[LAK ΔSCF on r2SCAN geometries] amorphous In-Ga-Zn oxide (In:Ga:Zn = 3:1:1), defect-free (remark: such values missed their lab check; a learned potential made the glass): change in the mean binding-energy difference O 1s less In 3d (relative to crystalline In2O3, highest of 4 quenched samples) = 0.04 eV, 1σ of Δ⟨EB(O 1s) − EB(In 3d)⟩ over 4 quenched samples = 0.05 eV, change in the mean binding-energy difference O 1s less Zn 2p (relative to crystalline ZnO, mean over 4 quenched samples) = -0.40 eV, change in the mean binding-energy difference O 1s less Zn 2p (relative to crystalline ZnO, lowest of 4 quenched samples) = -0.47 eV, change in the mean binding-energy difference O 1s less Zn 2p (relative to crystalline ZnO, highest of 4 quenched samples) = -0.33 eV, 1σ of Δ⟨EB(O 1s) − EB(Zn 2p)⟩ over 4 quenched samples = 0.06 eV
[HSE06 ΔSCF on r2SCAN geometries] amorphous-phase In2O3, no defects, quench #2 (remark: such values missed their lab check; a learned potential made the glass): shift of the mean ΔBE (O 1s − In 3d) from its value in crystalline In2O3 = -0.14 eV